Formula; Symmetry; Case; Theory; Computed E_gap [eV]
SbPOCl8; Pnma, #62; at p = 1 GPa; r²SCAN+D3(BJ); 2.36